{"compound": "rhombohedral Ga7Te10", "space_group": "No. 155", "system": "p-type transport", "method": "hybrid DFT (HSE06)", "Seebeck coefficient at 300 K and a carrier concentration of 1e+21 cm⁻³ [μV/K]": 4}
{"compound": "scheelite-type CaSeO4", "system": "Ca_i", "method": "r2SCAN with HSE06 band edges", "remark": "further charges may be stable", "emission linewidth at 300 K for hole capture by the 0 charge state [eV]": 0.70}
{"compound": "rhombohedral Ba2AuAl", "space_group": "No. 160", "method": "r2SCAN+rVV10", "EFG Vzz (Au) [×10²¹ V/m²]": 32.3, "ηQ(Au)": 0.00, "absolute value of eQV_zz/h at the gold nucleus [MHz]": 428, "highest nuclear quadrupole resonance frequency of gold [MHz]": 214}
{"compound": "orthorhombic ZnGaON", "space_group": "No. 29", "system": "F_O, host decomposition products as atomic reservoirs", "method": "r2SCAN with HSE06 band edges", "ΔHf (EF = E_VBM + Eg/2) [eV]": -0.13}
{"compound": "monoclinic Mn2TaTe6", "space_group": "No. 12", "method": "r2SCAN+SOC", "orbital contribution to the Mn magnetic moment with spins oriented along [−0.90 0 1] [μ_B]": 0.060, "orbital contribution to the Ta magnetic moment with spins oriented along [−0.90 0 1] [μ_B]": -0.032}
{"compound": "trigonal Ag2NpBr6", "space_group": "No. 162", "method": "r2SCAN+rVV10", "formation energy [eV per atom]": -1.11}
{"compound": "tetragonal SrHfPt", "space_group": "No. 129", "method": "DFT (r2SCAN)", "EFG Vzz (Hf) [×10²¹ V/m²]": 17.5}
{"compound": "orthorhombic PbBr2(001)/orthorhombic InS(010) interface", "method": "r2SCAN+rVV10 with HSE06 band edges", "remark": "this method missed its lab check", "CBM of PbBr2 relative to InS [eV]": 0.28}